compound & functional & near-Fermi-level density of states (DOS, window half-width ≈ 0.4 eV) [states/eV per atom] \\
\hline
simple cubic Sn & DFT (PBE) & 0.584 \\